Relaxed structures from a DFT study of P on S's site at the perfect screw dislocation in ZnS (F-43m)

They can include metastable forms and reference structures, such as a clean host or a free molecule. Learned potentials proposed many of the starting structures, and made any amorphous part.

The defect in the dipole's cell (PS287Zn288, charge +1), relaxed in r2SCAN:
576
Lattice="20.1315 -18.6379 1.9058 19.5898 18.6379 -1.9058 0 0 15.2456" pbc="T T T"
S 11.756 8.882 -0.874
Zn 27.184 9.742 -0.758
Zn 13.955 9.674 -0.673
S 22.785 5.841 -0.555
S 24.983 8.953 -0.616
S 13.935 12.012 -0.627
Zn 18.363 6.578 -0.533
S 18.36 8.912 -0.536
Zn 20.558 9.704 -0.518
S 20.544 12.035 -0.396
Zn 16.138 12.786 -0.429
Zn 22.741 12.828 -0.436
S 16.082 15.109 -0.195
S 22.691 15.157 -0.207
Zn 18.273 15.906 -0.136
S 1.88 -0.389 0.161
Zn 4.061 0.417 0.214
Zn 37.205 0.366 0.246
Zn 25.116 -2.708 0.319
S 35.016 -0.434 0.335
Zn 11.919 -2.742 0.399
S 8.473 -0.353 0.41
S 4.033 2.741 0.445
Zn 6.223 3.52 0.623
Zn 32.746 3.478 0.629
S 29.694 -3.62 0.726
Zn 30.544 0.404 0.734
S 6.225 5.85 0.677
S 30.529 2.716 0.834
S 32.716 5.807 0.777
Zn 29.639 -5.935 0.936
Zn 8.434 6.578 0.905
Zn 28.296 6.611 1
Zn 10.64 9.649 1.011
Zn 9.791 -5.761 1.124
S 10.662 2.674 1.074
S 12.86 5.772 1.144
S 28.288 8.944 1.118
Zn 10.639 0.346 1.165
Zn 26.117 3.473 1.198
S 26.104 5.809 1.191
S 15.053 8.896 1.246
S 7.588 -6.561 1.303
Zn 12.872 3.433 1.28
Zn 15.06 6.558 1.287
Zn 23.868 9.729 1.305
S 9.806 -3.43 1.361
S 28.387 -0.431 1.429
S 17.289 2.687 1.443
S 23.913 2.726 1.419
S 19.474 5.816 1.378
Zn 21.671 6.609 1.352
S 21.669 8.94 1.379
Zn 17.255 9.677 1.369
S 23.857 12.061 1.447
Zn 31.859 -2.734 1.537
Zn 19.481 3.485 1.48
S 17.237 12.009 1.472
Zn 19.434 12.802 1.524
Zn 5.288 -2.671 1.633
S 15.133 -0.454 1.571
S 21.745 -0.39 1.725
Zn 17.316 0.356 1.654
Zn 23.924 0.408 1.653
S 19.383 15.129 1.749
Zn 21.573 15.931 1.729
S 19.652 -3.51 2.066
Zn 15.253 -2.759 2.076
Zn 21.828 -2.705 2.093
S 5.17 -0.364 2.103
S 38.313 -0.415 2.12
Zn 0.777 0.389 2.091
Zn 19.764 -15.152 2.319
Zn 19.695 -5.836 2.299
S 13.082 -3.553 2.311
S 26.283 -3.474 2.251
Zn 33.861 0.327 2.281
Zn 7.341 0.44 2.318
S 17.571 -15.944 2.362
S 19.748 -12.822 2.429
Zn 21.941 -12.033 2.446
S 21.936 -9.699 2.433
Zn 17.52 -8.96 2.45
S 17.509 -6.632 2.351
S 24.122 -6.583 2.377
Zn 28.456 -2.671 2.401
Zn 15.333 -12.067 2.527
Zn 24.13 -8.918 2.509
Zn 26.317 -5.812 2.514
S 31.681 -0.523 2.484
S 33.838 2.663 2.498
S 7.339 2.759 2.54
S 15.324 -9.739 2.577
Zn 13.101 -5.867 2.552
S 28.562 -9.721 2.71
Zn 31.609 6.597 2.71
S 30.787 -6.658 2.835
Zn 29.407 3.503 2.776
S 9.547 5.802 2.838
Zn 10.899 -8.913 2.857
Zn 9.544 3.464 2.937
S 29.403 5.829 2.882
S 11.751 8.89 2.937
S 10.898 -6.58 2.984
Zn 11.754 6.553 3.027
Zn 27.183 9.742 3.049
S 27.212 2.737 3.117
Zn 24.989 6.613 3.11
Zn 13.955 9.654 3.15
Zn 32.985 -5.882 3.201
Zn 6.468 -5.788 3.24
S 11.811 -0.518 3.219
S 13.978 2.651 3.216
S 16.167 5.787 3.209
S 22.788 5.838 3.247
S 24.984 8.948 3.185
S 13.946 11.984 3.213
Zn 27.207 0.422 3.314
Zn 16.174 3.45 3.33
Zn 22.794 3.509 3.324
Zn 18.365 6.578 3.28
S 18.36 8.912 3.277
Zn 20.558 9.704 3.294
S 32.957 -3.566 3.438
Zn 8.587 -2.624 3.421
Zn 13.988 0.309 3.431
S 20.601 2.717 3.393
S 20.54 12.035 3.419
Zn 16.14 12.775 3.389
Zn 22.738 12.829 3.375
S 6.417 -3.452 3.491
S 18.443 -0.414 3.59
S 25.035 -0.371 3.576
Zn 20.624 0.392 3.607
S 16.097 15.099 3.638
S 22.687 15.158 3.609
Zn 35.132 -2.756 3.653
Zn 18.282 15.904 3.683
Zn 18.539 -2.731 3.948
S 16.364 -3.539 4.002
S 22.961 -3.481 4.022
S 1.887 -0.387 3.973
Zn 4.066 0.421 4.026
Zn 25.138 -2.669 4.093
S 35 -0.451 4.136
Zn 37.189 0.36 4.051
S 20.87 -15.921 4.212
S 20.813 -6.604 4.215
Zn 11.92 -2.742 4.212
S 8.473 -0.352 4.222
Zn 16.45 -15.182 4.286
Zn 23.059 -15.125 4.26
Zn 18.634 -12.06 4.34
Zn 20.823 -8.936 4.33
Zn 16.401 -5.861 4.253
Zn 23 -5.81 4.258
S 4.037 2.746 4.256
S 16.436 -12.85 4.415
S 23.052 -12.794 4.354
S 18.63 -9.728 4.352
S 25.249 -9.679 4.428
S 14.212 -6.643 4.447
S 27.455 -6.576 4.438
S 29.68 -3.459 4.413
Zn 6.226 3.529 4.433
Zn 32.735 3.461 4.434
Zn 25.248 -12.014 4.473
Zn 14.215 -8.969 4.496
Zn 30.499 0.364 4.534
S 6.229 5.86 4.487
Zn 27.452 -8.918 4.582
S 30.525 2.688 4.627
S 32.714 5.794 4.585
S 12.007 -9.71 4.733
Zn 29.654 -5.791 4.659
Zn 8.436 6.597 4.71
Zn 28.294 6.628 4.813
Zn 10.63 9.709 4.792
Zn 9.79 -5.761 4.934
S 10.663 2.677 4.886
S 28.289 8.958 4.93
Zn 10.639 0.348 4.977
Zn 26.086 3.537 5.028
S 12.861 5.776 4.956
S 26.092 5.861 5.012
S 7.588 -6.56 5.112
Zn 12.873 3.437 5.092
Zn 15.063 6.555 5.104
S 15.057 8.891 5.07
Zn 23.873 9.725 5.11
S 9.807 -3.43 5.172
S 28.334 -0.373 5.222
S 23.9 2.747 5.237
S 19.481 5.814 5.188
Zn 21.679 6.604 5.161
S 21.673 8.937 5.188
Zn 17.257 9.676 5.186
Zn 31.794 -2.736 5.341
S 17.295 2.687 5.256
Zn 19.49 3.482 5.291
S 17.234 12.007 5.297
S 23.859 12.059 5.255
Zn 19.43 12.802 5.341
Zn 5.285 -2.669 5.446
S 15.137 -0.453 5.385
S 21.738 -0.385 5.536
Zn 17.322 0.357 5.47
Zn 23.911 0.427 5.461
Zn 21.565 15.929 5.547
S 19.373 15.128 5.577
S 19.655 -3.509 5.874
Zn 15.256 -2.758 5.891
Zn 21.831 -2.701 5.89
S 5.17 -0.362 5.915
S 38.313 -0.415 5.923
Zn 0.777 0.391 5.899
S 26.284 -3.452 6.039
Zn 19.757 -15.154 6.128
Zn 19.699 -5.835 6.106
S 13.084 -3.55 6.123
Zn 28.449 -2.619 6.144
Zn 33.861 0.33 6.083
Zn 7.341 0.444 6.129
S 17.563 -15.95 6.17
S 19.746 -12.823 6.238
S 21.939 -9.697 6.242
S 17.513 -6.633 6.161
S 24.127 -6.574 6.184
Zn 15.329 -12.074 6.337
Zn 21.94 -12.03 6.255
Zn 17.52 -8.962 6.259
Zn 24.133 -8.91 6.313
Zn 26.319 -5.789 6.294
S 31.679 -0.505 6.283
S 33.84 2.667 6.306
S 7.341 2.764 6.35
S 15.325 -9.745 6.387
Zn 13.102 -5.864 6.364
S 28.563 -9.7 6.514
Zn 31.612 6.6 6.515
S 30.762 -6.59 6.609
Zn 29.408 3.506 6.566
S 9.547 5.814 6.646
Zn 10.901 -8.907 6.668
Zn 9.544 3.474 6.746
S 29.406 5.835 6.686
S 11.746 8.916 6.722
S 10.9 -6.575 6.795
Zn 11.752 6.57 6.829
S 27.202 2.786 6.926
Zn 24.983 6.635 6.937
Zn 27.183 9.752 6.861
Zn 32.967 -5.862 7.007
Zn 6.469 -5.787 7.049
S 11.811 -0.516 7.03
S 13.98 2.653 7.027
S 16.172 5.785 7.022
S 24.983 8.965 7.002
Zn 13.954 9.671 6.961
S 13.92 12.005 7.032
Zn 27.173 0.478 7.084
Zn 16.177 3.449 7.141
Zn 22.794 3.515 7.149
S 22.788 5.844 7.066
Zn 18.371 6.575 7.09
S 18.366 8.909 7.089
Zn 20.565 9.7 7.104
S 32.937 -3.545 7.244
Zn 8.588 -2.621 7.231
Zn 13.989 0.311 7.242
S 20.605 2.718 7.211
S 20.546 12.032 7.228
Zn 16.123 12.783 7.204
Zn 22.743 12.825 7.185
S 6.418 -3.45 7.301
S 18.453 -0.412 7.407
S 25.022 -0.355 7.383
Zn 20.638 0.392 7.43
S 22.691 15.155 7.418
Zn 35.116 -2.752 7.463
S 16.049 15.106 7.471
Zn 18.247 15.901 7.504
S 16.373 -3.536 7.814
S 22.952 -3.478 7.825
Zn 18.55 -2.729 7.761
S 1.881 -0.388 7.785
Zn 4.062 0.42 7.837
Zn 25.123 -2.658 7.87
S 35.013 -0.442 7.932
Zn 37.2 0.364 7.855
S 20.87 -15.92 8.019
S 20.816 -6.602 8.025
Zn 11.921 -2.739 8.023
S 8.473 -0.35 8.032
Zn 16.45 -15.18 8.096
Zn 23.059 -15.124 8.07
Zn 18.635 -12.059 8.15
Zn 20.824 -8.934 8.139
Zn 16.406 -5.859 8.062
Zn 23.003 -5.806 8.063
S 4.036 2.745 8.066
S 16.438 -12.848 8.226
S 23.052 -12.792 8.163
S 18.632 -9.727 8.162
S 25.248 -9.675 8.238
S 27.442 -6.573 8.234
S 29.648 -3.421 8.226
Zn 6.225 3.528 8.243
Zn 32.744 3.477 8.239
Zn 25.247 -12.012 8.282
Zn 14.218 -8.966 8.305
S 14.217 -6.641 8.257
Zn 30.515 0.391 8.296
S 6.229 5.861 8.296
Zn 27.449 -8.916 8.385
Zn 29.613 -5.742 8.426
S 30.534 2.715 8.424
S 32.72 5.808 8.394
S 12.011 -9.707 8.542
Zn 8.436 6.597 8.521
Zn 28.297 6.637 8.616
Zn 10.641 9.691 8.585
Zn 9.792 -5.756 8.745
S 10.662 2.68 8.694
S 28.291 8.965 8.739
Zn 10.639 0.351 8.787
S 12.86 5.783 8.757
S 26.095 5.872 8.832
S 7.589 -6.552 8.924
S 28.338 -0.318 8.946
Zn 12.872 3.441 8.899
Zn 26.094 3.55 8.851
Zn 15.063 6.558 8.911
S 15.056 8.895 8.875
Zn 23.874 9.729 8.93
S 9.808 -3.425 8.983
S 19.481 5.815 9.003
Zn 21.678 6.608 8.977
S 21.674 8.94 9.003
Zn 17.259 9.675 8.993
Zn 31.766 -2.724 9.142
S 17.295 2.688 9.068
S 23.912 2.749 9.061
Zn 19.488 3.484 9.104
S 17.238 12.007 9.097
S 23.861 12.062 9.07
Zn 19.435 12.8 9.146
S 15.137 -0.452 9.195
Zn 5.287 -2.67 9.256
Zn 17.322 0.357 9.28
Zn 23.945 0.427 9.295
S 21.765 -0.38 9.361
S 19.377 15.126 9.376
Zn 21.568 15.928 9.352
S 19.67 -3.503 9.689
Zn 15.258 -2.756 9.7
Zn 21.851 -2.698 9.71
S 5.169 -0.363 9.725
S 38.301 -0.416 9.739
Zn 0.769 0.385 9.712
S 26.26 -3.445 9.815
Zn 19.762 -15.152 9.937
Zn 19.703 -5.83 9.916
S 13.086 -3.548 9.933
Zn 28.397 -2.518 9.921
Zn 7.34 0.443 9.939
Zn 33.906 0.364 9.873
S 17.569 -15.946 9.978
S 19.748 -12.821 10.048
S 17.517 -6.628 9.972
S 24.127 -6.573 9.998
S 31.724 -0.446 10.048
Zn 15.335 -12.066 10.147
Zn 21.941 -12.03 10.065
S 21.937 -9.696 10.053
Zn 17.525 -8.957 10.069
Zn 24.129 -8.91 10.12
Zn 26.31 -5.77 10.068
S 33.858 2.694 10.113
S 15.329 -9.737 10.197
Zn 13.105 -5.862 10.173
S 7.339 2.762 10.161
S 28.561 -9.691 10.327
Zn 31.619 6.614 10.323
S 30.746 -6.56 10.407
Zn 29.43 3.534 10.36
Zn 10.904 -8.902 10.476
S 9.546 5.81 10.455
S 29.411 5.856 10.492
S 11.741 8.912 10.53
S 10.902 -6.571 10.605
Zn 9.543 3.469 10.556
Zn 11.753 6.564 10.635
S 27.232 2.789 10.743
Zn 27.186 9.747 10.676
Zn 32.967 -5.833 10.839
S 11.81 -0.515 10.84
Zn 27.257 0.489 10.834
S 13.978 2.654 10.835
S 16.168 5.787 10.832
Zn 24.988 6.629 10.761
S 24.985 8.96 10.821
Zn 13.951 9.668 10.767
S 13.936 12.005 10.827
Zn 6.471 -5.786 10.863
S 22.789 5.846 10.882
Zn 18.367 6.576 10.901
S 18.364 8.91 10.899
Zn 20.562 9.702 10.916
Zn 8.589 -2.621 11.042
S 20.604 2.721 11.023
Zn 16.174 3.45 10.951
Zn 22.793 3.519 10.961
S 20.546 12.033 11.038
Zn 16.141 12.785 11.006
Zn 22.743 12.827 10.998
S 6.419 -3.45 11.113
S 32.809 -3.522 11.099
Zn 13.987 0.312 11.051
S 18.452 -0.41 11.216
S 25.106 -0.352 11.215
Zn 20.634 0.395 11.237
S 16.066 15.108 11.246
S 22.691 15.156 11.227
Zn 35.031 -2.749 11.291
Zn 18.261 15.905 11.3
S 16.374 -3.534 11.624
Zn 18.551 -2.728 11.569
S 1.879 -0.39 11.595
Zn 4.061 0.416 11.648
S 22.984 -3.47 11.651
Zn 25.169 -2.668 11.686
Zn 37.186 0.358 11.672
S 20.867 -15.925 11.83
S 20.817 -6.598 11.836
Zn 11.921 -2.74 11.834
S 8.472 -0.351 11.843
S 34.988 -0.432 11.759
Zn 16.468 -15.165 11.906
Zn 23.056 -15.132 11.88
Zn 16.408 -5.856 11.872
Zn 23.003 -5.802 11.876
S 4.032 2.741 11.878
S 16.446 -12.836 12.037
S 23.047 -12.8 11.974
Zn 18.642 -12.052 11.961
S 18.634 -9.721 11.973
Zn 20.826 -8.931 11.951
Zn 25.242 -12.031 12.094
S 25.227 -9.692 12.051
Zn 14.222 -8.96 12.115
S 14.218 -6.635 12.067
S 27.398 -6.582 12.071
P 29.367 -2.369 12.119
Zn 30.73 0.503 12.05
Zn 6.223 3.52 12.056
Zn 32.784 3.519 12.051
S 6.224 5.851 12.109
Zn 27.419 -8.964 12.206
S 30.566 2.786 12.229
S 32.731 5.839 12.205
Zn 29.632 -6.378 12.348
Zn 8.433 6.578 12.335
S 12.013 -9.695 12.352
Zn 28.3 6.621 12.436
Zn 10.655 9.618 12.448
S 10.661 2.678 12.505
Zn 9.793 -5.758 12.558
Zn 10.638 0.349 12.598
S 12.857 5.78 12.567
S 28.29 8.952 12.555
S 7.59 -6.556 12.737
S 28.56 -0.389 12.654
Zn 12.87 3.438 12.708
Zn 26.101 3.512 12.671
S 26.101 5.84 12.65
Zn 15.059 6.557 12.721
S 15.054 8.895 12.681
Zn 23.871 9.729 12.743
S 9.807 -3.427 12.795
S 19.477 5.816 12.814
Zn 21.673 6.609 12.79
S 21.671 8.94 12.815
Zn 17.257 9.677 12.802
Zn 31.658 -2.467 12.949
S 17.291 2.688 12.878
S 23.909 2.743 12.869
Zn 19.483 3.485 12.915
S 17.24 12.009 12.906
S 23.86 12.061 12.882
S 15.135 -0.452 13.005
Zn 19.436 12.802 12.957
Zn 5.288 -2.671 13.067
Zn 17.318 0.358 13.089
Zn 23.938 0.424 13.081
S 21.761 -0.382 13.162
S 19.379 15.129 13.181
Zn 21.57 15.93 13.162
S 19.667 -3.503 13.498
Zn 15.256 -2.757 13.51
Zn 21.845 -2.699 13.519
S 5.168 -0.365 13.537
S 38.303 -0.415 13.549
Zn 0.77 0.385 13.522
Zn 19.76 -15.158 13.749
Zn 19.703 -5.83 13.729
S 13.085 -3.55 13.745
S 26.228 -3.532 13.715
Zn 33.933 0.403 13.729
S 17.567 -15.948 13.792
S 17.517 -6.624 13.783
S 24.088 -6.61 13.813
Zn 7.34 0.439 13.752
S 19.743 -12.827 13.861
Zn 21.936 -12.042 13.879
S 21.923 -9.71 13.867
Zn 17.529 -8.951 13.882
Zn 24.114 -8.942 13.947
S 33.87 2.727 13.933
Zn 15.349 -12.05 13.959
S 15.332 -9.725 14.009
Zn 13.104 -5.864 13.986
Zn 26.265 -5.865 13.98
Zn 28.472 -3.241 14.044
S 31.73 -0.305 13.958
S 7.338 2.758 13.974
S 28.56 -9.713 14.137
Zn 31.609 6.598 14.143
Zn 29.43 3.486 14.2
Zn 10.902 -8.907 14.29
S 30.784 -6.655 14.284
S 9.545 5.802 14.27
S 29.404 5.815 14.311
S 10.9 -6.575 14.418
Zn 9.542 3.463 14.37
S 27.252 2.628 14.515
Zn 11.757 6.542 14.458
Zn 32.993 -5.793 14.613
S 13.975 2.653 14.646
S 16.165 5.787 14.642
Zn 24.985 6.622 14.566
Zn 6.47 -5.788 14.675
S 11.809 -0.518 14.651
S 32.886 -3.471 14.799
Zn 27.218 0.313 14.82
S 20.599 2.718 14.832
Zn 16.171 3.45 14.763
Zn 22.787 3.514 14.77
S 6.419 -3.452 14.925
Zn 8.589 -2.624 14.854
Zn 13.985 0.31 14.862
S 18.448 -0.412 15.025
S 25.04 -0.415 15.003
Zn 20.63 0.393 15.043
Zn 35.093 -2.735 15.072
S 16.37 -3.537 15.435
Zn 18.546 -2.73 15.38
S 22.942 -3.493 15.466
S 20.866 -15.925 15.644
Zn 16.482 -15.151 15.722
Zn 23.056 -15.133 15.694
S 20.804 -6.607 15.652
Zn 16.404 -5.859 15.685
Zn 22.989 -5.821 15.702
S 23.045 -12.802 15.788
Zn 18.646 -12.05 15.775
S 18.631 -9.721 15.787
Zn 20.822 -8.937 15.768
S 16.449 -12.826 15.85
Zn 25.241 -12.032 15.91
S 25.236 -9.698 15.865
Zn 14.216 -8.967 15.929
S 14.214 -6.641 15.88
S 27.429 -6.623 15.889
Zn 27.44 -8.964 16.028
S 12.007 -9.709 16.166
